Computed values

Formula, Space group, Case, Method, Remark, "log10 of the equilibrium defect site fraction (per lattice site) at 400 °C, on-stoichiometry", "log10 ceq (per lattice site) at 400 °C, Al-rich by 0.2 at.%", "log10 ceq (per lattice site) at 400 °C, Cu-rich by 0.2 at.%"
trigonal Al3Cu2, P-3m1, "Al vacancy defect (Vac(Al)), 2-fold Wyckoff position with site symmetry 3m.", RPBE + dilute-defect thermodynamics with r2SCAN vibrations, the same calculation in r2SCAN missed its lab check on diffusion in compounds, -5.2, -5.2, -5.2